r2SCAN meta-GGA predicts that an O atom (bonded to 2 In and 2 Zn; 2.89 Å from the defect) at interstitial H (charge -1; as H on metal; nearest metals Zn at 1.8 Å, In at 1.9 Å, Zn at 2.7 Å, Ga at 2.7 Å and In at 2.8 Å) in low-density a-InGaZnO$_4$ (ρ = 5.24 g/cm³) (remark: not checked against measurements; a learned potential made the glass; usually not the lowest form at this charge; includes a lasting rearrangement of the glass; without the cell's charged background, about 0.2 eV higher per unit of positive charge; with the core hole its sign may differ) has an initial-state O 1s binding energy relative to the average for oxygen in the defect-free film of 0.26 eV and a ΔE$_B$(O 1s, initial state) with respect to the same site in the defect-free cell of -0.07 eV.